Computed values

unsupported (111) nanosheet comprising 5 cationic layers of c-ZrO2 (Fm-3m), at +1.5% biaxial strain, bare, held to its symmetry by r2SCAN+rVV10 (remark: not checked against measurements; keeps its phase only while its symmetry is held) => mean cation q_Bader (cation layer 1 from the surface, two-face average) 2.69 e, mean cation q_Bader (cation layer 2 from the surface, two-face average) 2.72 e, mean cation q_Bader (cation layer 3 from the surface, two-face average) 2.72 e
a free-standing (112) film of 8 cation layers cut from tetragonal (P42/nmc) HfO2, indexed on a 3.6 × 3.6 × 5.2 Å cell, 2×1 cell, bare by r2SCAN+rVV10 (remark: not checked against measurements; it may have no barrier to the lower form; only metastable) => mean cation q_Bader (cation layer 1 from the surface, two-face average) 2.59 e, mean cation q_Bader (cation layer 2 from the surface, two-face average) 2.63 e, mean cation q_Bader (cation layer 3 from the surface, two-face average) 2.68 e, mean cation q_Bader (cation layer 4 from the surface, two-face average) 2.67 e
a free-standing (001) film of 2 cation layers cut from tetragonal (P42/nmc) Hf0.5Zr0.5O2, indexed on a 3.6 × 3.6 × 5.2 Å cell, Hf and Zr in alternate planes, in-plane lattice relaxed, with areas as cut, bare, held to its symmetry by r2SCAN+rVV10 (remark: not checked against measurements; keeps its phase only while its symmetry is held) => mean cation q_Bader (cation layer 1 from the surface, two-face average) 2.60 e